Calculated properties

- MgBeHg4S6 (space group Cm): HSE06 hybrid DFT energy of mixing ΔE_mix (reference states: MgHg2S3 and BeHg2S3, both in space group Cmc21) 8.370 meV atom⁻¹